crystal & symmetry & system & theory & bandgap of the input band structure (HSE06 with SOC) [eV] \\
\hline
pyrite-type CdSe2 & Pa-3 & - & r2SCAN's bands fitted to HSE06's (with spin-orbit coupling) & 1.47 \\
CdAlSbSe & R3m & - & r2SCAN's bands fitted to HSE06's (with spin-orbit coupling) & 1.06 \\
B3 beryllium telluride & - & temperature: 600, bands: hse06, carriers: electrons, doping: 19 & r2SCAN's bands fitted to HSE06's (with spin-orbit coupling) & 2.36 \\
ordered Cd$_{0.2}$Zn$_{0.8}$Se & I$\bar{4}$m2, tetragonal & - & r2SCAN's bands fitted to HSE06's (with spin-orbit coupling) & 2.04 \\